Calculated properties

r2SCAN run on orthorhombic VThN2 (Pnma) finished: formation energy from the elements = -1.52 eV/atom
r2SCAN+rVV10 run on tetragonal SnIn2CdP4 (I-4) finished: formation energy from the elements = -0.25 eV/atom
r2SCAN+U run on trigonal MnNi8O9 (P-31m) finished: formation energy from the elements = -1.31 eV/atom
r2SCAN run on rhombohedral WAs6O12 (R-3) finished: formation energy from the elements = -1.40 eV/atom